Computed values

- Ga6P5As (P3m1), neutral P vacancy (site 2 of 5), 36-site supercell: PBEsol (remark: doubtful) net spin moment of the cell 0.250 μB, largest spin moment on one atom 0.019 μB
- MnP-type PdSi (Pnma), (100) surface, 13.9 Å film: r2SCAN computed band gap 0.00 eV [expt.: bulk PdSi (B31, Pnma): band gap 0 eV (a metal, no gap)]
- (11-20)-oriented VCrMo2N4 surface (P-3m1), slab thickness = 4.2 Å: revPBE (remark: doubtful: it includes the strain energy of another functional's geometry) surface energy 2.31 J/m²
- Lu3AlO6 (Cm): PBE (remark: doubtful: it includes the strain energy of another functional's geometry) formation energy -3.18 eV per atom